First-principles data

PBE predicts that FeNi (Fmmm, orthorhombic) has a density of states within about 0.4 eV of the Fermi level of 0.970 states/eV per atom, a spin polarisation near the Fermi level of -36.93 % and a largest spin moment on one atom of 2.598 μB. Experimentally, Fe0.5Ni0.5 (alloy, Fm-3m) has an ordered moment of 2.54 μB (single crystal, for Fe, 300 K, disordered, neutron scattering).
PBEsol gives Mn3O4 (Fd-3m, cubic) a density of states within about 0.4 eV of the Fermi level of 0.529 states/eV per atom, a spin polarisation near the Fermi level of -87.99 % and a largest spin moment on one atom of 3.498 μB. Experiment gives Mn3O4 (hausmannite, I41/amd) an ordered moment of 3.78 μB (for Mn, 29 K, tetrahedral A site).
r2SCAN+rVV10 gives Li7Pb2 (Cmmm, orthorhombic) a density of states within about 0.4 eV of the Fermi level of 0.171 states/eV per atom.
LDA gives Al3As8B5 (Cm, monoclinic) (under biaxial strain of +1% in the (010) plane) a density of states within about 0.4 eV of the Fermi level of 0.142 states/eV per atom, an energy relative to the unstrained cell of 1.948 meV/atom and a mean in-plane stress, positive in tension of 1.694 GPa.